Calculated properties

Crystal & Space group & System & Theory & Remark & Result \\
\hline
copper gallium sulfide & #156 & (10-10)-plane biaxial strain: +2% & optB86b-vdW & doubtful: the average over energy may be far from the value at the Fermi level itself, and can even change the other way & mean density of states in a window of roughly ±0.2 eV centred on EF 0.156 states/eV per atom \\
β-tin silicon & - & (001)-plane biaxial strain: -1% & GFN1-xTB (tight binding) & - & mean density of states in a window of roughly ±0.2 eV centred on EF 0.529 states/eV per atom; average vF 7.916 10⁵ m/s; total energy per atom referenced to zero strain 1.314 meV per atom; average in-plane normal stress (+ tensile, − compressive) -1.528 GPa \\
rocksalt cupric oxide & - & - & rev-vdW-DF2 & - & mean density of states in a window of roughly ±0.2 eV centred on EF 0.744 states/eV per atom; average vF 4.574 10⁵ m/s \\
Si1 Sn1 Te1 & #129 & - & LDA+SOC & - & mean density of states in a window of roughly ±0.2 eV centred on EF 0.447 states/eV per atom \\
PbSiCSn & P3m1 & on the lattice of GeSiCSn & DFT (PBE) & - & mean density of states in a window of roughly ±0.2 eV centred on EF 0.318 states/eV per atom; average vF 4.186 10⁵ m/s \\
delta′-Ti2N & I41/amd & -2% biaxial strain in the (001) plane & DFT (PBEsol) & - & mean density of states in a window of roughly ±0.2 eV centred on EF 0.382 states/eV per atom; total energy per atom referenced to zero strain 16.35 meV per atom; average in-plane normal stress (+ tensile, − compressive) -10.97 GPa \\
Mo1 S2 Se2 Sn1 & #156 & (0001)-plane biaxial strain: +1.6% & PBE+D3(BJ) & - & mean density of states in a window of roughly ±0.2 eV centred on EF 0.215 states/eV per atom; total energy per atom referenced to zero strain 4.965 meV per atom; average in-plane normal stress (+ tensile, − compressive) 2.478 GPa \\
Cu1 Ge1 Mg2 O4 & #8 & uniaxial [001] strain of -0.75% & DFT (LDA) & - & mean density of states in a window of roughly ±0.2 eV centred on EF 0.316 states/eV per atom \\
MoVS2Se2 & P3m1 & -1.2% biaxial strain in the (0001) plane & DFT (LDA) & doubtful: the average over energy may be far from the value at the Fermi level itself, and can even change the other way & mean density of states in a window of roughly ±0.2 eV centred on EF 0.425 states/eV per atom; spin polarisation in the vicinity of the Fermi level -15.58 % \\
Pt6InBi & P4/mmm & - & DFT (r2SCAN) & - & mean density of states in a window of roughly ±0.2 eV centred on EF 0.395 states/eV per atom \\
Co2 Nb1 Rh1 & #123 & - & DFT (PBEsol) & - & mean density of states in a window of roughly ±0.2 eV centred on EF 0.863 states/eV per atom; average vF 3.145 10⁵ m/s; free-carrier plasma energy averaged over all directions 4.847 eV; in-plane Drude plasma frequency 4.780 eV; Drude ħω_p (c-axis component) 4.979 eV; orientation-averaged ρλ product 9.030 10⁻¹⁶ Ω m² \\
cobalt(II) sulfide & #194 & under an applied pressure of 2 GPa & DFT (PBEsol) & - & mean density of states in a window of roughly ±0.2 eV centred on EF 0.777 states/eV per atom; average vF 3.066 10⁵ m/s \\